Crystal & Case & Functional & Remark & Result \\
\hline
threefold-coordinated Ga atom with one dangling bond and three N neighbours, near the interface between SiO$_{2}$ and the polar faces of Al$_{0.25}$Ga$_{0.75}$N & 0.6 Å into the Al0.25Ga0.75N from interface 1, the metal face, (0001), of Al0.25Ga0.75N against SiO2, total charge 0, reaction: among the atoms of Ga• + H2O, a step that breaks Ga-O and O-H and forms Al-O, Ga-H, Ga-O and Ga-O & LC-ωPBE & one path at one site in one model; a more direct path may be much lower; an end point may not be fully relaxed; may include a change elsewhere in the stack; more than one step, with one saddle converged; the reactants have a lower arrangement; no saddle lies above both ends; not checked against measurements & forward barrier 1.94 eV \\
SiO$_{2}$ on biaxially strained Si$_{0.75}$Ge$_{0.25}$(110) (in-plane lattice constant of Si) & Si dangling bond (backed by three Si, a centre of the Pb family) near the interface, 0.7 Å into the Si0.75Ge0.25 from interface 2, total charge 0, reaction: Si-H + HF → Si-F + H2 & RPBE & one path at one site in one model; an end point may not be fully relaxed; not checked against measurements & forward barrier 1.16 eV \\
oxygen vacancy near the a-ZrO$_{2}$/a-Al$_{2}$O$_{3}$ interface & 0.6 Å into the amorphous ZrO2 from interface 1, total charge 0, reaction: the O vacancy + H2 → 2 H on its cations & HISS & one path at one site in one model; the H2 is bound to the site; an end point may not be fully relaxed; the start is hardly a minimum; the climb out of an intermediate well exceeds this barrier; more than one step, with one saddle converged; not checked against measurements & forward barrier 0.02 eV \\
near-interface C dangling bond with three Si back-bonds at SiO$_{2}$ on both polar faces of 4H-SiC, in model 2 & 0.8 Å into the 4H-SiC from interface 2, the C face, (000-1), of 4H-SiC against SiO2, total charge 0, reaction: C• + H2 → C-H + H & HISS & one path at one site in one model; the start is hardly a minimum; the same calculation in HSE06 missed its lab check & forward barrier 0.10 eV; reaction energy (final less initial state) -0.24 eV \\
an O dangling bond (backed by two Hf) near the interface of amorphous HfO2 on monolayer MoS2 & 1.2 Å into the amorphous HfO2 from interface 1, total charge 0, reaction: O-H → bare O + H on a nearby anion & r²SCAN+rVV10 & one path at one site in one model; not checked against measurements & forward barrier 0.93 eV; reverse barrier 0.16 eV; reaction energy (final less initial state) 0.77 eV \\
Ga DB (As_2O back-bonded) near Al$_{2}$O$_{3}$/In$_{0.5}$Ga$_{0.5}$As(001) with cation termination & 0.5 Å into the In0.5Ga0.5As from interface 2, the lower cation-terminated (001) face of In0.5Ga0.5As against Al2O3, total charge -1, reaction: Ga-H → H in one of that atom's back bonds & HSE06 & one path at one site in one model; the bonds that change differ from those named; not checked against measurements & forward barrier 1.34 eV; reverse barrier 0.46 eV; reaction energy (final less initial state) 0.87 eV \\
Ga DB (As_2O back-bonded) near Al$_{2}$O$_{3}$/GaAs(001) with Ga termination & 0.8 Å into the GaAs from interface 1, the upper cation-terminated (001) face of GaAs against Al2O3, total charge 0, reaction: among the atoms of Ga• + HF, a step that breaks As-Ga, Al-O and F-H and forms Al-F & HSE06 & one path at one site in one model; a more direct path may be much lower; an end point may not be fully relaxed; not checked against measurements & forward barrier 0.05 eV; reverse barrier 1.00 eV \\
unsaturated bond on a Si atom bonded to three other Si atoms, close to the interface of HfO$_{2}$ on Si(001) & 0.6 Å into the Si from interface 1, the upper (001) face of Si against HfO2, total charge 0, reaction: Si-H + H2O → Si-OH + H2 & r²SCAN+rVV10 & one path at one site in one model; not checked against measurements & forward barrier 1.72 eV; reverse barrier 1.55 eV; reaction energy (final less initial state) 0.17 eV \\